Relaxed structures from a DFT study of Ru substituting for Al at the coincidence interface of RhAl(110) with O-terminated α-quartz SiO2(0001)

They can include metastable forms and reference structures, such as a clean host or a free molecule. Learned potentials proposed many of the starting structures, and made any amorphous part.

A periodic cell (Al60O72Rh61RuSi30, net moment 1.8 μB), relaxed in r2SCAN with the first 38 atoms held:
224
Lattice="0 8.4245 0 -14.8926 0 0 0.5693 0.2004 23.4122" pbc="T T T"
Al -10.177 3.389 0.026
Al -4.3 7.672 0.021
Rh -2.67 1.131 0.125
Al -13.15 7.569 0.123
Rh -14.691 1.071 0.217
Rh -8.863 1.084 0.192
Rh -11.723 1.167 0.22
Rh -5.828 1.233 0.186
Rh -11.788 5.259 0.218
Rh -14.634 5.407 0.199
Rh -8.808 5.444 0.193
Rh -5.75 5.397 0.224
Rh -2.781 5.425 0.198
Si -7.641 7.001 20.704
Si -2.621 7.114 20.727
Si -10.2 2.523 20.787
Si -0.187 2.791 20.788
Si -5.125 2.963 20.756
Si -12.622 6.789 20.821
O -1.437 8.027 21.31
O -3.936 3.695 21.536
O -11.61 2.44 21.59
O -14.025 6.661 21.62
O -8.972 6.839 21.62
O -6.437 7.47 21.654
O -1.427 2.673 21.831
O -6.325 2.757 21.832
O -9.073 2.814 21.922
O -14.063 3.468 21.922
O -3.625 6.866 21.979
O -11.574 7.216 22.04
Al -0.347 7.653 22.608
Al -12.498 3.417 22.828
Al -9.851 7.687 22.899
Al -3.614 3.521 23.243
Al -6.742 3.625 23.315
Al -0.682 3.595 23.274
Al -6.664 7.776 23.361
Al -1.287 1.245 2.144
Al -7.278 1.265 2.137
Al -4.255 1.274 2.082
Rh -2.768 3.345 2.111
Rh -14.689 3.37 2.13
Al -7.254 5.489 2.131
Al -1.295 5.476 2.117
Al -13.201 1.266 2.168
Al -10.227 1.254 2.176
Rh -11.706 3.352 2.188
Rh -8.719 3.38 2.161
Rh -5.758 3.377 2.158
Al -13.199 5.455 2.196
Al -10.231 5.483 2.169
Al -4.262 5.473 2.155
Rh -14.702 7.546 2.192
Rh -11.684 7.57 2.187
Rh -8.731 7.586 2.188
Rh -5.756 7.601 2.163
Rh -2.789 7.6 2.165
Rh -2.781 1.284 4.246
Al -13.198 3.369 4.222
Al -10.226 3.379 4.228
Al -7.233 3.384 4.228
Al -4.267 3.373 4.196
Al -1.279 3.372 4.181
Rh -2.777 5.471 4.245
Al -13.197 7.579 4.217
Al -7.255 7.595 4.222
Al -4.257 7.596 4.211
Al -1.298 7.578 4.223
Rh -14.683 1.261 4.251
Rh -11.707 1.27 4.29
Rh -8.733 1.292 4.282
Rh -5.757 1.277 4.254
Rh -14.695 5.477 4.277
Rh -11.705 5.486 4.287
Rh -8.726 5.485 4.28
Rh -5.757 5.497 4.269
Al -10.204 7.587 4.255
Al -1.271 1.266 6.321
Rh -14.685 3.38 6.314
Rh -11.705 3.388 6.345
Rh -8.734 3.399 6.346
Rh -5.756 3.391 6.341
Rh -2.778 3.378 6.298
Rh -14.681 7.587 6.327
Rh -11.712 7.597 6.348
Rh -5.766 7.603 6.335
Rh -2.78 7.593 6.306
Al -13.195 1.27 6.384
Al -10.215 1.281 6.401
Al -7.245 1.282 6.38
Al -4.28 1.275 6.357
Al -13.196 5.488 6.389
Al -10.218 5.491 6.395
Al -7.241 5.499 6.397
Al -4.265 5.491 6.37
Al -1.293 5.487 6.371
Rh -8.725 7.604 6.353
Rh -2.749 1.244 8.37
Rh -11.705 1.291 8.441
Rh -8.726 1.282 8.448
Rh 0.204 1.257 8.414
Al -13.209 3.38 8.434
Al -7.26 3.392 8.438
Al -4.27 3.369 8.42
Al -1.277 3.374 8.378
Rh -14.677 5.495 8.437
Rh -2.782 5.499 8.393
Al -10.238 7.604 8.45
Al -4.323 7.606 8.437
Al -1.237 7.588 8.442
Rh -5.762 1.269 8.461
Al -10.217 3.392 8.489
Rh -11.71 5.482 8.462
Rh -8.727 5.518 8.452
Rh -5.761 5.511 8.476
Al -13.212 7.598 8.481
Al -7.227 7.618 8.522
Rh 0.126 3.373 10.343
Rh -2.789 3.508 10.35
Rh -11.769 3.293 10.406
Rh -8.703 3.341 10.403
Rh -5.735 3.35 10.393
Rh -2.759 7.452 10.378
Rh -11.745 7.563 10.396
Rh -8.776 7.555 10.409
Rh 0.174 7.499 10.502
Ru -4.044 1.266 10.628
Rh -5.696 7.607 10.559
Al -13.286 1.25 10.729
Al -10.245 1.327 10.702
Rh -1.481 1.274 10.7
Al -7.271 5.58 10.674
Al -1.276 5.416 10.834
Al -13.218 5.458 10.76
Al -10.182 5.477 10.761
Al -7.116 1.288 10.944
Al -4.277 5.516 10.882
O -9.816 0.327 12.127
O -12.644 4.501 12.181
O -7.128 4.66 12.206
O -13.354 1.488 12.459
O -10.372 5.669 12.501
Al -1.754 7.474 12.587
O -7.543 1.445 12.661
O -4.048 1.398 12.667
Al -4.031 3.198 12.658
O -4.611 5.04 12.669
O -1.409 5.66 12.706
O -5.465 7.555 12.82
O -0.188 8.011 13.033
Si -8.739 0.592 13.332
Si -11.481 4.817 13.296
Si -6.082 4.788 13.413
O -2.546 3.381 13.503
Si -4.516 0.133 13.56
Si -13.933 0.564 13.623
O -10.749 3.502 13.904
Si -1.626 4.592 13.933
O -8.151 7.635 13.936
O -5.469 3.304 13.993
O -2.995 7.78 14.004
O -12.728 8.099 14.25
O -0.231 4 14.481
O -12.205 5.539 14.549
O -9.527 1.301 14.56
O -6.781 5.496 14.676
O 0.274 1.402 14.826
O -4.967 0.889 14.934
Si -10.289 2.589 15.148
O -2.321 5.475 15.108
Si -7.716 6.75 15.195
Si -12.64 6.885 15.305
Si -5.368 2.386 15.393
Si -0.171 2.763 15.533
Si -2.783 6.956 15.485
O -11.611 2.216 16.006
O -6.812 2.403 16.047
O -9.069 6.327 15.986
O -14.088 6.719 16.014
O -1.63 2.56 16.193
O -9.264 3.308 16.188
O -4.217 6.933 16.158
O -4.231 3.044 16.327
O -6.788 7.523 16.272
O -11.552 7.194 16.45
O -1.642 7.661 16.367
O -14.012 3.146 16.683
Si -7.926 3.021 17.043
Si -10.09 6.966 17.076
Si -0.258 7.21 17.116
Si -5.447 7.334 17.142
Si -12.526 2.815 17.192
Si -2.848 2.918 17.18
O -7.402 4.414 17.649
O -9.599 8.413 17.588
O -11.935 4.191 17.782
O -5.144 0.315 17.873
O 0.276 8.488 17.947
O -2.543 4.3 17.964
O -0.53 5.982 18.121
O -5.559 6.144 18.215
O -2.98 1.734 18.262
O -8.121 1.992 18.266
O -12.598 1.725 18.379
O -10.185 6.01 18.384
Si -8.86 0.683 18.84
Si -6.466 4.968 18.844
Si -4.043 0.754 18.98
Si -11.107 4.844 18.998
Si -1.429 4.934 18.955
Si -13.615 0.682 19.056
O -5.546 3.783 19.42
O -0.465 3.769 19.542
O -3.297 7.839 19.456
O -7.824 8.071 19.496
O -10.195 3.736 19.716
O -12.714 7.944 19.714
O -9.904 1.142 19.998
O -7.361 5.552 20.042
O -12.139 5.43 20.114
O 0.432 1.425 20.217
O -4.713 1.48 20.238
O -2.112 5.674 20.2

A periodic cell (Al60O72Rh61RuSi30, net moment 2.1 μB), relaxed in r2SCAN with the first 38 atoms held:
224
Lattice="0 8.4245 0 -14.8926 0 0 0.5693 0.2004 23.4122" pbc="T T T"
Al -10.177 3.389 0.026
Al -4.3 7.672 0.021
Rh -2.67 1.131 0.125
Al -13.15 7.569 0.123
Rh -14.691 1.071 0.217
Rh -8.863 1.084 0.192
Rh -11.723 1.167 0.22
Rh -5.828 1.233 0.186
Rh -11.788 5.259 0.218
Rh -14.634 5.407 0.199
Rh -8.808 5.444 0.193
Rh -5.75 5.397 0.224
Rh -2.781 5.425 0.198
Si -7.641 7.001 20.704
Si -2.621 7.114 20.727
Si -10.2 2.523 20.787
Si -0.187 2.791 20.788
Si -5.125 2.963 20.756
Si -12.622 6.789 20.821
O -1.437 8.027 21.31
O -3.936 3.695 21.536
O -11.61 2.44 21.59
O -14.025 6.661 21.62
O -8.972 6.839 21.62
O -6.437 7.47 21.654
O -1.427 2.673 21.831
O -6.325 2.757 21.832
O -9.073 2.814 21.922
O -14.063 3.468 21.922
O -3.625 6.866 21.979
O -11.574 7.216 22.04
Al -0.347 7.653 22.608
Al -12.498 3.417 22.828
Al -9.851 7.687 22.899
Al -3.614 3.521 23.243
Al -6.742 3.625 23.315
Al -0.682 3.595 23.274
Al -6.664 7.776 23.361
Al -1.282 1.24 2.148
Al -7.274 1.263 2.133
Al -4.249 1.27 2.084
Rh -2.761 3.341 2.114
Rh -14.689 3.364 2.133
Al -7.249 5.486 2.129
Al -1.292 5.472 2.121
Al -13.203 1.261 2.174
Al -10.225 1.251 2.173
Rh -11.707 3.347 2.186
Rh -8.716 3.378 2.155
Rh -5.749 3.373 2.155
Al -13.198 5.45 2.198
Al -10.231 5.479 2.168
Al -4.256 5.47 2.156
Rh -14.699 7.542 2.193
Rh -11.68 7.567 2.183
Rh -8.727 7.582 2.183
Rh -5.751 7.598 2.159
Rh -2.783 7.598 2.165
Rh -5.752 1.272 4.246
Al -13.2 3.363 4.228
Al -10.22 3.375 4.22
Al -7.229 3.38 4.214
Al -4.254 3.367 4.2
Al -1.273 3.365 4.197
Rh -2.768 5.465 4.246
Al -13.193 7.572 4.214
Al -10.197 7.582 4.248
Al -7.247 7.59 4.216
Al -4.248 7.589 4.208
Al -1.291 7.57 4.235
Rh -14.684 1.25 4.264
Rh -11.698 1.264 4.284
Rh -8.726 1.288 4.274
Rh -2.769 1.275 4.253
Rh -14.691 5.469 4.279
Rh -11.701 5.481 4.285
Rh -8.72 5.482 4.274
Rh -5.75 5.494 4.263
Al -4.289 1.268 6.337
Rh -14.669 3.369 6.319
Rh -11.686 3.386 6.337
Rh -8.723 3.394 6.335
Rh -5.764 3.39 6.319
Rh -2.776 3.371 6.306
Rh -14.666 7.569 6.328
Rh -11.696 7.588 6.339
Rh -8.712 7.602 6.344
Rh -5.757 7.596 6.327
Rh -2.775 7.577 6.309
Al -13.164 1.261 6.362
Al -10.198 1.277 6.393
Al -7.234 1.274 6.381
Al -1.272 1.28 6.39
Al -1.28 5.448 6.403
Al -13.191 5.477 6.396
Al -10.203 5.487 6.388
Al -7.233 5.498 6.391
Al -4.253 5.483 6.367
Rh -14.569 1.205 8.414
Rh -2.844 1.21 8.352
Rh -11.661 1.289 8.435
Rh -5.768 1.27 8.447
Al -13.185 3.37 8.424
Al -7.257 3.387 8.429
Al -4.315 3.371 8.38
Rh -8.711 5.516 8.443
Rh -2.777 5.481 8.406
Al -10.213 7.6 8.432
Al -1.226 7.592 8.419
Rh -8.711 1.276 8.453
Al -10.198 3.388 8.469
Rh -14.666 5.475 8.475
Rh -11.684 5.479 8.461
Rh -5.753 5.511 8.465
Al -13.16 7.561 8.486
Al -7.214 7.614 8.514
Al -4.328 7.569 8.452
Ru -1.246 3.283 8.636
Rh -11.727 3.311 10.403
Rh -5.813 3.332 10.413
Rh -8.714 3.359 10.391
Rh -3.027 3.537 10.367
Rh -8.77 7.548 10.404
Rh -11.685 7.581 10.402
Rh -2.711 7.572 10.355
Rh -1.354 1.458 10.495
Rh -14.526 3.484 10.488
Rh 0.173 7.534 10.492
Rh -5.704 7.631 10.559
Al -10.229 1.348 10.698
Al -4.112 1.27 10.722
Al -7.253 5.587 10.672
Al -13.242 1.22 10.751
Al -1.325 5.399 10.794
Al -10.161 5.474 10.795
Al -13.145 5.584 10.776
Al -7.189 1.289 10.923
Al -4.263 5.616 11
O -9.838 0.314 12.116
O -12.663 4.513 12.166
O -7.06 4.658 12.194
O -13.334 1.5 12.475
O -10.385 5.653 12.536
O -4.064 1.427 12.569
O -7.585 1.455 12.647
Al -1.788 7.423 12.575
Al -3.982 3.276 12.67
O -1.415 5.62 12.694
O -4.586 5.152 12.787
O -5.481 7.641 12.8
O -0.23 8.051 12.953
Si -8.763 0.584 13.325
Si -11.506 4.799 13.309
Si -6.065 4.816 13.445
Si -4.501 0.191 13.538
Si -13.962 0.56 13.602
O -2.569 3.379 13.636
O -10.79 3.473 13.907
O -8.162 7.631 13.927
O -5.46 3.324 13.992
Si -1.614 4.594 13.965
O -2.998 7.81 13.996
O -12.78 8.06 14.221
O -0.214 3.992 14.494
O -9.552 1.28 14.558
O -12.239 5.513 14.562
O -6.815 5.497 14.69
O 0.246 1.381 14.816
O -4.926 0.933 14.92
Si -10.301 2.573 15.149
O -2.258 5.536 15.122
Si -7.735 6.761 15.199
Si -12.674 6.87 15.302
Si -5.354 2.417 15.393
Si -0.175 2.746 15.538
Si -2.783 6.997 15.487
O -11.607 2.194 16.026
O -6.802 2.41 16.041
O -9.088 6.342 15.989
O -14.121 6.719 16.015
O -4.225 6.941 16.143
O -1.625 2.559 16.217
O -9.261 3.301 16.168
O -4.232 3.071 16.346
O -6.796 7.541 16.263
O -11.577 7.197 16.435
O -1.662 7.71 16.391
O -14.008 3.115 16.685
Si -7.926 3.017 17.032
Si -10.117 6.974 17.073
Si -0.277 7.23 17.124
Si -5.455 7.338 17.132
Si -12.523 2.805 17.202
Si -2.848 2.925 17.192
O -9.626 8.418 17.592
O -7.415 4.409 17.652
O -11.94 4.19 17.779
O -5.146 0.312 17.871
O 0.285 8.501 17.945
O -2.542 4.306 17.975
O -0.544 6.004 18.131
O -8.126 1.981 18.25
O -5.57 6.14 18.197
O -2.987 1.739 18.271
O -12.588 1.731 18.404
O -10.206 6.015 18.379
Si -8.867 0.679 18.836
Si -6.47 4.965 18.839
Si -4.047 0.752 18.982
Si -11.114 4.842 18.998
Si -1.428 4.94 18.963
Si -13.612 0.685 19.063
O -5.547 3.784 19.419
O -0.459 3.774 19.543
O -3.299 7.837 19.456
O -7.831 8.066 19.491
O -10.198 3.736 19.714
O -12.713 7.942 19.713
O -9.901 1.143 19.999
O -7.359 5.553 20.041
O -12.144 5.426 20.116
O 0.429 1.422 20.223
O -4.72 1.477 20.24
O -2.111 5.671 20.212

A periodic cell (Al60O72Rh61RuSi30, net moment 3 μB), relaxed in r2SCAN with the first 38 atoms held:
224
Lattice="0 8.4245 0 -14.8926 0 0 0.5693 0.2004 23.4122" pbc="T T T"
Al -10.177 3.389 0.026
Al -4.3 7.672 0.021
Rh -2.67 1.131 0.125
Al -13.15 7.569 0.123
Rh -14.691 1.071 0.217
Rh -8.863 1.084 0.192
Rh -11.723 1.167 0.22
Rh -5.828 1.233 0.186
Rh -11.788 5.259 0.218
Rh -14.634 5.407 0.199
Rh -8.808 5.444 0.193
Rh -5.75 5.397 0.224
Rh -2.781 5.425 0.198
Si -7.641 7.001 20.704
Si -2.621 7.114 20.727
Si -10.2 2.523 20.787
Si -0.187 2.791 20.788
Si -5.125 2.963 20.756
Si -12.622 6.789 20.821
O -1.437 8.027 21.31
O -3.936 3.695 21.536
O -11.61 2.44 21.59
O -14.025 6.661 21.62
O -8.972 6.839 21.62
O -6.437 7.47 21.654
O -1.427 2.673 21.831
O -6.325 2.757 21.832
O -9.073 2.814 21.922
O -14.063 3.468 21.922
O -3.625 6.866 21.979
O -11.574 7.216 22.04
Al -0.347 7.653 22.608
Al -12.498 3.417 22.828
Al -9.851 7.687 22.899
Al -3.614 3.521 23.243
Al -6.742 3.625 23.315
Al -0.682 3.595 23.274
Al -6.664 7.776 23.361
Al -1.288 1.244 2.146
Al -7.277 1.264 2.136
Al -4.256 1.273 2.083
Rh -2.77 3.343 2.113
Rh -14.693 3.368 2.131
Al -7.254 5.487 2.129
Al -1.297 5.475 2.117
Al -13.205 1.263 2.171
Al -10.228 1.253 2.175
Rh -11.708 3.349 2.185
Rh -8.719 3.378 2.159
Rh -5.758 3.375 2.156
Al -13.201 5.453 2.195
Al -10.232 5.481 2.166
Al -4.262 5.472 2.154
Rh -14.705 7.544 2.191
Rh -11.683 7.569 2.184
Rh -8.731 7.584 2.185
Rh -5.757 7.6 2.161
Rh -2.79 7.6 2.167
Al -13.203 3.365 4.217
Al -10.225 3.375 4.223
Al -7.235 3.381 4.225
Al -4.269 3.37 4.196
Al -1.283 3.368 4.186
Rh -2.778 5.469 4.246
Al -13.2 7.579 4.211
Al -10.203 7.586 4.25
Al -7.256 7.594 4.22
Al -4.26 7.595 4.21
Al -1.301 7.578 4.226
Rh -14.692 1.259 4.257
Rh -11.708 1.267 4.286
Rh -8.733 1.29 4.279
Rh -5.758 1.275 4.254
Rh -2.782 1.281 4.255
Rh -14.698 5.474 4.274
Rh -11.705 5.483 4.281
Rh -8.728 5.483 4.276
Rh -5.76 5.496 4.264
Rh -14.688 3.375 6.31
Rh -11.703 3.383 6.334
Rh -8.735 3.393 6.343
Rh -5.764 3.388 6.334
Rh -2.785 3.379 6.304
Rh -14.683 7.585 6.321
Rh -11.709 7.596 6.337
Rh -5.771 7.601 6.331
Rh -2.788 7.589 6.314
Al -13.193 1.267 6.373
Al -10.212 1.278 6.398
Al -7.245 1.277 6.386
Al -4.283 1.273 6.363
Al -1.292 1.265 6.366
Al -13.191 5.483 6.371
Al -10.216 5.487 6.391
Al -7.246 5.496 6.391
Al -4.277 5.488 6.356
Al -1.296 5.484 6.379
Rh -8.725 7.603 6.351
Rh -14.661 1.257 8.42
Rh -11.697 1.287 8.438
Rh -2.802 1.254 8.399
Al -13.191 3.378 8.413
Al -7.264 3.387 8.441
Al -4.296 3.383 8.416
Al -1.286 3.367 8.378
Rh -14.67 5.49 8.433
Rh -11.708 5.477 8.444
Rh -8.726 5.514 8.447
Rh -2.797 5.495 8.404
Al -10.236 7.597 8.444
Al -4.333 7.593 8.436
Al -1.248 7.598 8.426
Rh -8.729 1.275 8.458
Rh -5.768 1.271 8.452
Al -10.218 3.39 8.484
Rh -5.762 5.506 8.462
Al -13.196 7.59 8.457
Al -7.229 7.615 8.524
Rh 0.166 3.348 10.322
Rh -2.835 3.4 10.348
Rh -2.773 7.529 10.348
Rh -11.769 3.296 10.405
Rh -8.72 3.346 10.4
Rh -5.76 3.311 10.408
Rh -11.742 7.542 10.389
Rh -8.789 7.54 10.41
Rh 0.213 7.516 10.455
Rh -5.709 7.598 10.553
Al -4.13 1.234 10.707
Al -10.261 1.322 10.7
Rh -1.327 1.254 10.654
Ru -1.317 5.39 10.688
Al -7.265 5.571 10.662
Al -13.268 1.244 10.762
Al -13.256 5.448 10.8
Al -10.193 5.464 10.774
Al -7.189 1.266 10.915
Al -4.231 5.522 10.883
O -9.837 0.314 12.122
O -12.636 4.492 12.196
O -7.069 4.646 12.184
O -13.297 1.469 12.491
O -10.368 5.663 12.516
O -7.576 1.449 12.64
O -4.082 1.404 12.555
Al -1.747 7.434 12.575
Al -3.97 3.234 12.664
O -4.569 5.07 12.677
O -1.404 5.676 12.799
O -5.461 7.591 12.799
O -0.228 8.078 13.04
Si -8.757 0.584 13.325
Si -11.472 4.804 13.31
Si -6.044 4.805 13.407
Si -4.499 0.161 13.535
Si -13.929 0.563 13.642
O -2.535 3.359 13.587
O -10.735 3.484 13.901
O -8.151 7.63 13.92
O -5.436 3.324 13.988
Si -1.623 4.593 13.99
O -2.998 7.793 13.99
O -12.749 8.052 14.248
O -0.223 4.01 14.538
O -9.539 1.278 14.565
O -12.193 5.507 14.576
O -6.765 5.51 14.658
O -4.932 0.924 14.905
O 0.321 1.413 14.859
Si -10.287 2.576 15.151
O -2.34 5.475 15.158
Si -7.708 6.756 15.184
Si -12.64 6.857 15.319
Si -5.347 2.409 15.387
Si -2.78 6.976 15.482
Si -0.156 2.761 15.57
O -11.611 2.216 16.012
O -6.795 2.412 16.033
O -9.056 6.329 15.983
O -14.082 6.691 16.038
O -1.615 2.54 16.226
O -9.254 3.294 16.183
O -4.211 6.974 16.163
O -4.221 3.053 16.34
O -6.782 7.54 16.256
O -1.626 7.682 16.351
O -11.543 7.188 16.45
O -14.006 3.146 16.728
Si -7.913 3.016 17.035
Si -10.08 6.966 17.073
Si -0.257 7.218 17.119
Si -5.45 7.348 17.14
Si -12.512 2.815 17.207
Si -2.84 2.915 17.195
O -7.399 4.411 17.646
O -9.593 8.415 17.583
O -11.911 4.194 17.782
O -5.158 0.323 17.884
O 0.291 8.498 17.938
O -2.54 4.297 17.978
O -0.547 6.006 18.137
O -5.564 6.147 18.202
O -2.985 1.733 18.277
O -8.105 1.985 18.258
O -12.575 1.727 18.398
O -10.17 6.015 18.386
Si -8.854 0.684 18.836
Si -6.463 4.969 18.839
Si -4.05 0.753 18.988
Si -11.093 4.85 19.001
Si -1.429 4.939 18.964
Si -13.607 0.686 19.056
O -5.543 3.785 19.419
O -0.458 3.778 19.548
O -3.303 7.835 19.457
O -7.823 8.071 19.497
O -10.186 3.742 19.724
O -12.714 7.945 19.716
O -9.899 1.147 19.991
O -7.357 5.554 20.039
O -12.132 5.433 20.112
O 0.431 1.426 20.214
O -4.717 1.476 20.249
O -2.114 5.67 20.213

A periodic cell (Al60O72Rh61RuSi30, net moment 2.6 μB), relaxed in r2SCAN with the first 38 atoms held:
224
Lattice="0 8.4245 0 -14.8926 0 0 0.5693 0.2004 23.4122" pbc="T T T"
Al -10.177 3.389 0.026
Al -4.3 7.672 0.021
Rh -2.67 1.131 0.125
Al -13.15 7.569 0.123
Rh -14.691 1.071 0.217
Rh -8.863 1.084 0.192
Rh -11.723 1.167 0.22
Rh -5.828 1.233 0.186
Rh -11.788 5.259 0.218
Rh -14.634 5.407 0.199
Rh -8.808 5.444 0.193
Rh -5.75 5.397 0.224
Rh -2.781 5.425 0.198
Si -7.641 7.001 20.704
Si -2.621 7.114 20.727
Si -10.2 2.523 20.787
Si -0.187 2.791 20.788
Si -5.125 2.963 20.756
Si -12.622 6.789 20.821
O -1.437 8.027 21.31
O -3.936 3.695 21.536
O -11.61 2.44 21.59
O -14.025 6.661 21.62
O -8.972 6.839 21.62
O -6.437 7.47 21.654
O -1.427 2.673 21.831
O -6.325 2.757 21.832
O -9.073 2.814 21.922
O -14.063 3.468 21.922
O -3.625 6.866 21.979
O -11.574 7.216 22.04
Al -0.347 7.653 22.608
Al -12.498 3.417 22.828
Al -9.851 7.687 22.899
Al -3.614 3.521 23.243
Al -6.742 3.625 23.315
Al -0.682 3.595 23.274
Al -6.664 7.776 23.361
Al -1.291 1.237 2.14
Al -7.28 1.259 2.138
Al -4.262 1.267 2.081
Rh -2.776 3.337 2.108
Rh -14.694 3.363 2.123
Al -7.256 5.482 2.132
Al -1.299 5.468 2.115
Al -10.226 1.248 2.175
Al -13.204 1.258 2.167
Rh -11.708 3.345 2.183
Rh -8.719 3.373 2.16
Rh -5.763 3.37 2.158
Al -13.2 5.448 2.193
Al -10.231 5.476 2.169
Al -4.268 5.466 2.152
Rh -14.708 7.538 2.182
Rh -11.682 7.564 2.183
Rh -8.731 7.579 2.188
Rh -5.761 7.595 2.163
Rh -2.796 7.595 2.162
Rh -14.695 1.248 4.238
Rh -2.795 1.272 4.243
Al -13.204 3.358 4.21
Al -10.225 3.368 4.224
Al -7.238 3.373 4.233
Al -4.279 3.363 4.195
Al -1.29 3.361 4.173
Rh -2.787 5.46 4.236
Al -13.202 7.569 4.203
Al -7.259 7.585 4.228
Al -4.268 7.584 4.21
Al -1.308 7.567 4.213
Rh -11.708 1.258 4.282
Rh -8.734 1.281 4.284
Rh -5.762 1.267 4.258
Rh -14.701 5.467 4.262
Rh -11.708 5.475 4.282
Rh -8.73 5.474 4.282
Rh -5.764 5.488 4.269
Al -10.204 7.577 4.252
Al -1.309 1.252 6.316
Rh -14.699 3.361 6.279
Rh -11.708 3.372 6.333
Rh -5.766 3.377 6.347
Rh -2.799 3.369 6.291
Rh -14.693 7.576 6.298
Rh -11.716 7.582 6.337
Rh -5.77 7.589 6.342
Rh -2.796 7.57 6.304
Al -13.201 1.258 6.354
Al -10.215 1.266 6.398
Al -7.246 1.266 6.397
Al -4.285 1.26 6.371
Rh -8.738 3.384 6.351
Al -13.204 5.471 6.374
Al -10.223 5.476 6.397
Al -7.246 5.484 6.4
Al -4.278 5.475 6.369
Al -1.306 5.469 6.354
Rh -8.729 7.589 6.358
Al -1.315 3.348 8.34
Rh -2.769 1.23 8.374
Rh -11.722 1.278 8.434
Rh 0.19 1.254 8.374
Al -13.216 3.357 8.397
Al -4.276 3.36 8.442
Rh -2.803 5.472 8.398
Rh 0.191 5.463 8.386
Al -13.223 7.588 8.421
Al -1.265 7.575 8.4
Rh -8.738 1.262 8.457
Rh -5.756 1.258 8.461
Al -10.234 3.369 8.486
Al -7.267 3.372 8.455
Rh -11.715 5.454 8.466
Rh -8.732 5.499 8.455
Rh -5.763 5.493 8.478
Al -10.252 7.587 8.453
Al -7.229 7.604 8.53
Al -4.313 7.578 8.455
Rh 0.097 3.43 10.289
Rh -11.813 3.257 10.41
Rh -8.75 3.325 10.402
Rh -5.752 3.297 10.42
Rh -2.779 3.393 10.363
Rh 0.187 7.39 10.416
Rh -8.799 7.539 10.412
Rh -2.72 7.499 10.366
Rh -11.821 7.551 10.374
Rh -5.701 7.592 10.556
Al -4.096 1.22 10.681
Rh -1.18 1.216 10.689
Al -10.331 1.278 10.718
Al -7.277 5.559 10.661
Ru -13.434 1.227 10.78
Al -13.225 5.414 10.783
Al -1.35 5.396 10.845
Al -10.213 5.47 10.753
Al -7.198 1.257 10.921
Al -4.242 5.504 10.86
O -9.849 0.303 12.139
O -12.627 4.457 12.19
O -7.075 4.639 12.182
O -4.068 1.406 12.531
O -10.377 5.661 12.496
O -13.449 1.51 12.644
O -7.593 1.454 12.641
Al -3.982 3.242 12.647
Al -1.697 7.474 12.593
O -4.575 5.08 12.67
O -1.401 5.637 12.705
O -5.474 7.608 12.786
Si -8.769 0.587 13.334
Si -11.468 4.801 13.304
Si -6.046 4.808 13.4
O -0.289 8.006 13.393
Si -4.496 0.167 13.517
O -2.535 3.364 13.559
Si -13.977 0.535 13.818
O -10.721 3.493 13.904
O -8.155 7.636 13.931
O -5.435 3.327 13.98
Si -1.61 4.59 13.954
O -3.013 7.794 13.979
O -12.708 8.084 14.32
O -0.213 4.001 14.505
O -9.552 1.279 14.575
O -12.2 5.516 14.556
O -6.762 5.513 14.653
O -4.927 0.932 14.888
O -14.504 1.437 15.045
O -2.304 5.5 15.107
Si -10.293 2.582 15.16
Si -7.699 6.759 15.187
Si -12.623 6.846 15.348
Si -5.348 2.411 15.378
Si -2.769 6.988 15.465
Si -0.14 2.826 15.624
O -11.631 2.247 16.011
O -6.797 2.411 16.024
O -9.037 6.323 15.997
O -14.068 6.685 16.062
O -1.61 2.613 16.248
O -9.256 3.291 16.194
O -4.196 6.956 16.158
O -4.227 3.06 16.336
O -6.765 7.541 16.251
O -1.627 7.683 16.356
O -11.528 7.137 16.488
O -13.998 3.283 16.764
Si -7.907 3.016 17.035
Si -10.054 6.959 17.093
Si -0.26 7.216 17.125
Si -5.433 7.342 17.134
Si -12.514 2.858 17.216
Si -2.855 2.939 17.207
O -7.39 4.411 17.641
O -9.582 8.423 17.577
O -11.859 4.209 17.789
O -5.143 0.32 17.874
O -2.576 4.317 18.003
O 0.282 8.492 17.955
O -0.56 6.001 18.138
O -5.557 6.147 18.202
O -2.984 1.741 18.273
O -8.093 1.989 18.261
O -12.602 1.747 18.385
O -10.125 6.029 18.422
Si -8.849 0.689 18.835
Si -6.459 4.971 18.837
Si -4.044 0.754 18.985
Si -11.062 4.865 19.018
Si -1.439 4.94 18.972
Si -13.61 0.69 19.058
O -5.542 3.785 19.42
O -0.47 3.771 19.545
O -3.297 7.837 19.455
O -7.822 8.075 19.501
O -10.165 3.752 19.74
O -12.709 7.951 19.718
O -9.902 1.152 19.982
O -7.354 5.556 20.036
O -12.123 5.437 20.113
O 0.435 1.426 20.223
O -4.716 1.476 20.244
O -2.108 5.668 20.229
